Simulation summary

According to RPBE, the Ti adatom on Al-terminated Cmmm Al2Ti(110) (ideal cut, lowest-energy termination, with the a axis shorter than b) (remark: the same calculation in r2SCAN missed its lab check on pure metals' adatoms; its lowest form is Ti on Al's site plus Al adatom; a lower path may exist; uses lower magnetic states in which it wasn't relaxed; this ideal face wouldn't be stable in equilibrium) has an energy barrier to migration parallel to [001] of 1.19 eV, an activation energy Q for [001] diffusion, formation plus migration, at exact stoichiometry and 300 °C of 1.86 eV, a diffusion barrier along [001] measured from the lowest-energy metastable state on the pathway of 1.03 eV and an energy difference ΔE (saddle point minus unreconstructed defect) for the [001] migration path of 0.99 eV.
At the r²SCAN level, the 11 O atoms (those within 4 Å of the defect) at interstitial H (charge -1; as H on metal; nearest metals Ga at 1.6 Å, Zn at 2.0 Å, Ga at 2.7 Å, Ga at 2.8 Å and Zn at 3.0 Å) in a-InGaZnO4 obtained at a quenching rate of 3 K ps⁻¹ (remark: not checked against measurements; a learned potential made the glass; usually not the lowest form at this charge; without the cell's charged background, about 0.2 eV higher per unit of positive charge) shows an initial-state ⟨EB(defect) − EB(no defect)⟩ for the O 1s level of the same atoms of -0.15 eV.
According to ωB97X-D3(BJ), gaseous GaCl(NEt2) (name: chloro(diethylamido)gallium) has a Ga–Cl interatomic distance of 2.177 Å, a Ga–N interatomic distance of 1.833 Å and a θ_Cl-Ga-N of 114 °.
According to HSE06, a C_Ga center in GaSb (remark: a lower state may be missing; this method missed its lab check) has an upper limit of the stable charge-state range of 1 e.
At the r2SCAN-D4/SMD//B3LYP-D4 level, the aqueous cleavage of the Si-N bond of Si(NH2)3-NHSiH3 (a cluster model of silicon nitride) by acid hydrolysis with H3O⁺ (3 further explicit waters, etchant at 1 mol/L, associative path) (remark: this method missed its lab check) shows a ΔGRC relative to isolated reactants (T = 25 °C) of -26.7 kJ mol⁻¹, a first transition-state free energy referenced to the reactants at infinite separation (silicon–oxygen bond formation, 25 °C) of -4.4 kJ mol⁻¹, a free energy of intermediate 1 (adduct) at 25 °C with respect to the separated reactants of -25.6 kJ mol⁻¹, a ΔG(separated reactants → TS2) at 25 °C with 3 H transfers in TS2 of -16.6 kJ mol⁻¹, a Gibbs free energy of the second intermediate (adduct) relative to the separated reactants at 25 °C of -80.4 kJ mol⁻¹ and a G(TS3, Si-O forming) − G(separated reactants) at 25 °C of -25.7 kJ mol⁻¹.
According to r2SCAN+rVV10, the β-Si3N4 (10-10) facet taken from the bare state to a loading of 4.5 adsorbed HCl per nm² (1.32 nm² cell) (remark: a rebuilt layer, which a real surface needn't reach) has a Bader charge state (average net charge) of newly added H attached to 1 N of 0.40 e and a d_H-N (avg.), added H bound to 1 N of 1.011 Å.
According to rev-vdW-DF2, surface decomposition of HCN* to CN* + H* on the Si termination of tetragonal-phase WSi2(112) has a length of the breaking C-H bond in the transition state of 1.55 Å, a rigid-slab imaginary frequency at the first-order saddle point, given as a positive number of 1219 cm^-1, a net Bader charge of the adsorbate at the transition state of -1.35 e and a zero-point energy correction to the forward activation energy of -0.17 eV.
At the RPBE ΔSCF on r2SCAN+rVV10 geometries level, a Cl atom (in Cl2MoO; bonded to Mo, and to Ru of the surface) of the adsorbed product of the step MoO2Cl2 → MoOCl2* + O* on adsorbate-free Ru (0001) facet (coverage 0.99 per nm²) (remark: not checked against measurements; the product may have lower forms) shows a Cl 2p3/2 binding energy plus the adsorbate-free surface's work function minus the 2p3/2 binding energy of Cl bonded to Mo in gaseous MoO2Cl2 of -2.67 eV.
According to scalar-relativistic ωB97M-V, an isolated pair of neutral O and Ga atoms (lowest electronic state found, head-on collision, by centre-of-mass energy) (remark: not checked against measurements) has a classical turning point at 1 eV of 1.306 Å, a classical turning point at 3 eV of 1.261 Å, a classical turning point at 10 eV of 1.158 Å, a classical turning point at 30 eV of 1.007 Å, a classical turning point at 100 eV of 0.789 Å and a classical turning point at 300 eV of 0.579 Å.
According to RPA+rSE@PBEsol//r2SCAN+rVV10, SiMe3(OMe) adsorbed on fluorinated α-Al2O3(0001), with 15.3 bridging F per nm² (coverage 0.73 per nm², intact) (remark: not checked against measurements) has an adsorption energy, defined as E(adsorbate/surface) − E(surface) − E(free adsorbate) of -0.35 eV.
According to one-shot HSE06 on r2SCAN+rVV10 orbitals and geometries, a vacuum-separated ZrO2 (210) slab containing 3 cation planes and constructed from the antipolar orthorhombic structure (space group Pbca) (indexed on a 10.1 × 5.3 × 5.1 Å cell, bare) (remark: not checked against measurements; it may have no barrier to the lower form; only metastable; the k-mesh can miss a band edge) has an ionization energy of the surface with the higher vacuum level of 6.44 eV, an IE (lower-E_vac face) of 6.19 eV, an EEA on the high-vacuum-level side of the film of 1.78 eV, an electron affinity of the surface with the lower vacuum level of 1.52 eV and a calculated energy gap (counting any surface states) of 4.7 eV.
At the HSE06+D3(BJ)//r2SCAN+rVV10 level, Ir_2 on α-cristobalite SiO2(101) with 4.9 F/nm² (unreacted with the surface) (remark: the same calculation in r2SCAN+rVV10 missed its lab check; rests on an intact structure that is metastable against reacting with the surface) shows an energy of the heaped or upright form less the flat-lying form of 0.08 eV.
According to PBEsol ΔSCF on HSE06 geometries, a C atom (bonded to 4 Si at 1.88 Å; 6.4 Å into the 4H-SiC from the interface at the Si face (0001) of 4H-SiC) in a stack of SiO2 on the polar faces of 4H-SiC (remark: atoms' shifts narrowly missed their lab check; one small model of the interface) has a core-level shift (CLS) of C 1s from its mean binding energy at interior sites of the 4H-SiC of -0.03 eV, a C 1s binding energy shift due to initial-state effects, relative to the average inside the 4H-SiC of -0.03 eV and a final-state screening component of the C 1s XPS shift from the mean line in the bulk-like region of the 4H-SiC of 0.00 eV.
According to ωB97M-V/SMD//B3LYP-D4, the aqueous-phase HF attack that cleaves the Sn–O bond of the Sn-silicate model cluster Sn(OH)3-OSi(OH)3 (3 further explicit waters, etchant at 1 mol/L, an alternative to the lowest path found, a path on which the metal first binds the new group) (remark: this method missed its lab check; the metal has fewer neighbors than in many solids, so may react far more easily than its film; the metal may hold too few waters; ωB97M-V's barriers on metals are below measured ones; forms with a further bridge, which can be much lower, were left out) has an overall free-energy barrier ΔG‡ (25 °C, largest climb from the reactants or any earlier minimum) of 48.2 kJ mol⁻¹.
According to r2SCAN + Landauer transport, tungsten at a Σ3 (110) twist grain boundary in body-centered cubic molybdenum (substituting for Mo, 4.75 solute atoms per nm²) (remark: this method missed its lab check on pure metals' clean boundaries; the solute hardly binds there; the solute's site lies off the boundary plane; may not be converged) has a ΔRA relative to the clean boundary of 0.015 fΩ m², a specific resistance of 0.775 fΩ m², a mean electron reflectivity of 47.3 % and an area-normalized Landauer conductance of 0.6100 ×10¹⁵ S/m².
At the binary-encounter-Bethe (BEB) theory on Hartree-Fock orbitals with an ωB97M-V threshold level, gaseous AlH2(OH) (name: dihydrido(hydroxo)aluminium) (remark: not checked against measurements) shows a maximum total electron-impact ionization cross section of 5.38 Å² and an electron impact energy at maximum σ_ion of 72 eV.
According to PBEsol Born charges, the cell's unreacted Si-H bonds (7, held in place) around the step Cl* + H* → HCl(g) (at two bonded surface atoms (Ge-Cl and Ge-H)) on H-terminated Si(110) (apart from the reaction site) (1.3 nm² cell) (remark: not checked against measurements; rough, from few k-points) has a summed IR stretch intensity (before the step, E ⊥ surface) of 45 km/mol.
According to r2SCAN ΔSCF, the (Va_C–Va_C) defect complex in 4H-SiC (P6_3mc) (4H polytype, charge 0, on the C site with 4 Si at 1.89 Å, atom: C with 4 Si at 1.87 to 1.93 Å, 3.0 Å from the defect) (remark: such values missed their lab check) has a carbon 1s core-electron binding energy minus its value at the same site in the defect-free lattice of 0.21 eV, a C 1s core-level binding energy shift relative to the average over C sites in the perfect crystal of 0.24 eV, an initial-state C 1s binding-energy shift with respect to the corresponding site in the pristine crystal of 0.34 eV and a final-state term of the C 1s CLS (referenced to the equivalent site in the defect-free bulk) of -0.13 eV.
At the r²SCAN level, the Σ31 (7-32)[11-2] symmetric tilt grain boundary in CsCl-type NiAl (remark: not checked against measurements; a lower structure may exist) shows a grain boundary energy (γgb) of 1.281 J/m2 and an area-normalized excess volume of 0.34 Å.
At the HSE06 on r2SCAN geometries (VASP) level, substitutional Ca on the Al site at the (111) intrinsic stacking fault in AlSb (F-43m) (charge -1) (remark: not checked against measurements; uncertain by about 0.005 eV from the potential step across the fault) shows a dopant segregation energy at the site closest to the fault plane, taken from the side of the polar fault with the lower dopant energy, negative values meaning segregation is favored of -0.118 eV.
According to r2SCAN ΔSCF on r2SCAN+rVV10 geometries, a C atom (bonded to 2 H and 2 C; one of 2 alike) of intact adsorbed BuNH2 on HfO2(-111) (monoclinic, hydroxylated, 2.3 terminal OH nm⁻² + 2.3 bridging OH nm⁻²) (coverage 0.76 per nm²) (remark: its lab check passed, but had no case like this) has a C 1s core-level binding energy (CLBE, from the surface's pre-adsorption vacuum level, aligned to one measured peak) of 290.21 eV.
At the rev-vdW-DF2 level, the reaction Ta((CH3)3CN)(N(CH3)2)3* → Ta((CH3)3CN)(N(CH3)2)2* + N(CH3)2* on Si-terminated TaSi2(10-12) shows a length of the breaking Ta-N bond in the transition state of 3.01 Å, a rigid-slab imaginary frequency at the first-order saddle point, given as a positive number of 197 cm^-1, a net Bader charge of the adsorbate at the transition state of -0.62 e and a zero-point energy correction to the forward activation energy of -0.02 eV.
At the TASK on r2SCAN geometries level, GaN (P63mc) with S on 2.78% of the N sites (1.2×10²¹ cm⁻³) (periodic array of neutral dopants, at the undoped r2SCAN lattice, no spin-orbit coupling) (remark: not checked against measurements) shows a height of the Fermi level above the conduction band bottom in the undoped crystal with the same free-electron density and a uniform neutralising background of 1.334 eV.
At the RPBE//rev-vdW-DF2 level, the surface reaction CH3CO_ads → CH3C_ads + O_ads on single-crystal Rh(111) (remark: not checked against measurements) shows a reaction energy relative to isolated adsorbed species, without coadsorbate interactions of -0.18 eV.